{"formula": "Ag₂Cr₂TiSe₆ (101̄0)", "sg": "P3̄1m, No. 162", "case": "film 16.3 angstroms in thickness", "xc": "r2SCAN meta-GGA", "E_vac − E_CBM [eV]": 5.00}
{"formula": "Cd5S2Se3", "sg": "R3m", "case": "(11-20) surface, 4.2 Å film", "xc": "r2SCAN meta-GGA", "E_vac − E_CBM [eV]": 3.71}
{"formula": "MgVO₃ (110)", "sg": "Cmcm, No. 63", "case": "film 14.0 angstroms in thickness", "xc": "HSE06 hybrid DFT", "E_vac − E_CBM [eV]": 2.22}
{"formula": "HfZr₂S₆", "sg": "P3̄1m, No. 162", "case": "nanosheet, 3-layer", "xc": "r²SCAN+D3(BJ)", "E_vac − E_CBM [eV]": 5.27}
{"formula": "Rb2PdH4", "sg": "I4/mmm", "case": "(100) surface, 15.0 Å film", "xc": "SOGGA", "E_vac − E_CBM [eV]": 2.10}
{"formula": "FrK₂As (110)", "sg": "Fm3̄m, No. 225", "case": "film 8.8 angstroms in thickness", "xc": "r²SCAN+D4", "E_vac − E_CBM [eV]": 2.31}
{"formula": "FeNb2O6", "sg": "C2/m", "case": "(001) surface, 11.9 Å film", "xc": "HSE06 hybrid DFT", "E_vac − E_CBM [eV]": 2.09}
{"formula": "MgZn5Se4Te2", "sg": "P31m", "case": "(10-10) surface, 6.2 Å film", "xc": "TM", "E_vac − E_CBM [eV]": 3.43}
{"formula": "InAlPAs (010)", "sg": "Pmm2, No. 25", "case": "film 10.2 angstroms in thickness", "xc": "TASK", "E_vac − E_CBM [eV]": 3.76}
{"formula": "orthorhombic KCNS (010)", "case": "film 13.1 angstroms in thickness", "xc": "DFT-LDA", "E_vac − E_CBM [eV]": 2.18}
{"formula": "cesium hexachlorocerate(IV)", "sg": "Fm3̄m, No. 225", "case": "(111) slab, film 18.3 angstroms in thickness", "xc": "HISS", "E_vac − E_CBM [eV]": 4.51}
{"formula": "blossite (copper pyrovanadate)", "case": "(010) slab, film 10.2 angstroms in thickness", "xc": "r²SCAN+D3(BJ)", "remark": "not the ground state", "E_vac − E_CBM [eV]": 6.24}
{"formula": "ordered In₀.₈Ga₀.₂N (100)", "sg": "Imm2, No. 44", "case": "film 6.9 angstroms in thickness", "xc": "SOGGA", "E_vac − E_CBM [eV]": 4.49}
{"formula": "Na₂LiPSe₄ (100)", "sg": "I4̄, No. 82", "case": "film 14.2 angstroms in thickness", "xc": "HSE06 hybrid DFT", "E_vac − E_CBM [eV]": 3.67}
{"formula": "CaAg₂Se₂ (112̄0)", "sg": "P3̄m1, No. 164", "case": "film 4.3 angstroms in thickness", "xc": "r²SCAN+D4", "E_vac − E_CBM [eV]": 3.42}
{"formula": "Y2CF2", "case": "(11-20) film, about 7 Å thick (on the ordered crystal's own axes), with Lu for the outermost Y", "xc": "N12", "E_vac − E_CBM [eV]": 1.82}